Simulation summary

SnAgSb (F-43m), uniaxially strained by +1.5% along [001] / DFT (LDA) / cell volume per atom: 25.1 Å³ per atom
TaHfC (P-1) / DFT-PBEsol / cell volume per atom: 14.7 Å³ per atom